Task: estimate the GGA-PBE result for a neutral Ti-on-Pt antisite in TiPtSi (F-43m) (24-atom cell).
Answer: largest atomic spin magnetic moment 0.918 μB

Q: What does HSEsol give for TiHfTaNbO8 (P-1)?
A: The largest atomic spin magnetic moment is 0.692 μB.

Q: What does GGA-PBEsol give for a neutral O vacancy in SbFeO3 (R3c) (30-atom cell)?
A: The largest atomic spin magnetic moment is 3.644 μB.

Task: estimate the r2SCAN+D3(BJ) result for an I substitutional on S (I(S)) (next to 3 In) in rhombohedral InGaSSe (R3m) (1 out of 8).
Answer: largest atomic spin magnetic moment 0.080 μB

Task: estimate the r2SCAN+D3(BJ)-ATM result for trigonal zinc indium sulfide (Zn₁₅InS₁₆) (P3m1) (remark: doubtful: the moment doesn't fit the electron count, so bands are partly filled on this k-mesh).
Answer: largest atomic spin magnetic moment 0.126 μB

Q: What does GGA-PBEsol give for NiAs-type CrTe(112̄0) (4.0 Å thick layer)?
A: The largest atomic spin magnetic moment is 3.572 μB.

Q: What does LDA give for a neutral vacant Mo site (Va(Mo)) (site 1 of 4) in trigonal Mo₄SSe₇ (P3m1) (36 atoms per supercell)?
A: The largest atomic spin magnetic moment is 0.000 μB.

Q: What does r2SCAN+rVV10 give for rhombohedral praseodymium titanium aluminum oxide (Pr₂TiAlO₆) (R3̄) (remark: doubtful: the cell isn't fully relaxed)?
A: The largest atomic spin magnetic moment is 2.153 μB.